First-principles data

crystal; space group; case; functional; remark; result; experimental value
hexagonal K3Bi; P63/mmc; As substituting for Bi, 1 in 6; hybrid DFT (HSE06); -; "theoretical largest gap near E_F 0.496 eV; theoretical gap between the highest occupied and lowest unoccupied levels 0.496 eV"; -
HInO2; P213; neutral H vacancy, 64-atom cell; PBE0; -; "theoretical largest gap near E_F 3.651 eV; theoretical gap between the highest occupied and lowest unoccupied levels 3.651 eV; total spin moment m_s of the cell 1 μB; maximum spin magnetic moment on a single atom 0.621 μB"; undoped HInO2 (phase not stated): band gap = 3.7 eV
In7GaSe5S3; P3m1; neutral Se vacancy (site 2 of 5), 48-atom cell; rVV10; -; "theoretical largest gap near E_F 0.411 eV; theoretical gap between the highest occupied and lowest unoccupied levels 0.411 eV"; -
K3NaFe2O8; P-3m1; Mn substituting for Fe, 1 in 4; PBEsol+U; -; "theoretical largest gap near E_F 0.688 eV; theoretical gap between the highest occupied and lowest unoccupied levels 0.000 eV"; -
ScGeSbTe4; Cm, No. 8; substitutional Sn on the Ge site (Sn_{Ge}) (site 1 of 2), Sn doping level: 12.5%; M05-2X; doubtful: the cells may differ in a second way, such as a distortion that only some of them made, so their differences needn't come from the stated change; "theoretical largest gap near E_F 2.755 eV; theoretical gap between the highest occupied and lowest unoccupied levels 2.755 eV"; -
SrSnO3; Imma, No. 74; substitutional P on the O site (P_{O}) (4-fold site), P doping level: 4.17%; DFT (r2SCAN); -; "theoretical largest gap near E_F 0.776 eV; theoretical gap between the highest occupied and lowest unoccupied levels 0.776 eV"; undoped SrSnO3 (orthorhombic perovskite, Pnma): band gap = 4.27 eV (indirect)
RbCu2Br3; Cmcm, No. 63; neutral missing Cu atom (v_{Cu}), 24-atom supercell; hybrid DFT (HSE06); -; "theoretical largest gap near E_F 3.122 eV; theoretical gap between the highest occupied and lowest unoccupied levels 0.147 eV; total spin moment m_s of the cell 1 μB; maximum spin magnetic moment on a single atom 0.186 μB"; -
ZnTa2O6; P42/mnm; Ni substituting for Zn, 1 in 4; PBEsol+U; -; "theoretical largest gap near E_F 2.760 eV; theoretical gap between the highest occupied and lowest unoccupied levels 2.760 eV"; undoped ZnTa2O6 (Pbcn): band gap = 4.36 eV
Sc7CoCl12; R-3; Ti substituting for Sc (next to 5 Cl and 1 Co), 1 in 14; hybrid DFT (HSE06); -; "theoretical largest gap near E_F 0.807 eV; theoretical gap between the highest occupied and lowest unoccupied levels 0.807 eV; total spin moment m_s of the cell 1 μB; maximum spin magnetic moment on a single atom 1.019 μB"; -
Cu2CdSnTe4; I-42m, No. 121; substitutional S on the Te site (S_{Te}), S doping level: 12.5%; hybrid DFT (HSE06); doubtful; theoretical largest gap near E_F 0.449 eV; -
Zn2SiO4-V; Imma, No. 74; -; hybrid DFT (HSE06); -; "theoretical largest gap near E_F 4.206 eV; theoretical gap between the highest occupied and lowest unoccupied levels 4.206 eV"; Zn2SiO4 (willemite, R-3): band gap = 5.4 eV
Cd2Zn5Te7; R3m; neutral Te vacancy (site 4 of 7), 42-atom cell; WC; -; "theoretical largest gap near E_F 0.909 eV; theoretical gap between the highest occupied and lowest unoccupied levels 0.909 eV"; -
Zn6S3SeTe2; Cm, No. 8; neutral missing Zn atom (v_{Zn}) (site 3 of 6), 24-atom supercell; hybrid DFT (HSE06); -; "theoretical largest gap near E_F 2.143 eV; theoretical gap between the highest occupied and lowest unoccupied levels 0.000 eV"; -
Sr2Bi2O2Te3; C2/m; neutral He interstitial, 27-atom cell; evGW@r²SCAN; -; "theoretical largest gap near E_F 1.615 eV; theoretical gap between the highest occupied and lowest unoccupied levels 1.615 eV"; -
SrGeV2O8; P-3, No. 147; neutral Ge antisite on the vanadium site (Ge_{V}), 36-atom supercell; DFT-PBEsol; -; "theoretical largest gap near E_F 3.178 eV; theoretical gap between the highest occupied and lowest unoccupied levels 0.000 eV"; -
BaCu2O4; I4_1/a, No. 88; substitutional Cl on the O site (Cl_{O}), sublattice concentration 1/16; DFT (r2SCAN); -; "theoretical largest gap near E_F 0.279 eV; theoretical gap between the highest occupied and lowest unoccupied levels 0.200 eV"; -